Calculated properties

- tetragonal FrCdP in P4/nmm, No. 129: r²SCAN electron effective mass 0.11 m0
- M-YTaO4 in C2/c, La substituting for Ta, 1 in 8: TASK total magnetization of the cell 2 μ_B, maximum spin magnetic moment on a single atom 0.530 μ_B
- TlCoBiCl6 in P312, (11-20) surface, 10.0 Å film: r²SCAN (remark: doubtful: the cell isn't fully relaxed) E_vac − E_CBM 4.99 eV
- Zr3AlN2 in P63/mmc: r2SCAN+SOC density of states within about 0.4 eV of the Fermi energy 0.412 states/eV per atom
- tetragonal Ti4Fe5Al in P4/mmm, No. 123: TM density of states within about 0.4 eV of the Fermi energy 0.561 states/eV per atom
- GaO in Imm2, (110) surface, 8.6 Å film: GGA-PBEsol WF 5.11 eV
- cubic K2IrBr6 (1 1 1), thickness t = 5.9 Å: LDA density of states within about 0.2 eV of the Fermi energy 1.189 states/eV per atom
- Mg2SeI2, neutral v_{Se} in a sheet, supercell of 35 atoms: PBEsol+D3 ionization potential (IP) 4.68 eV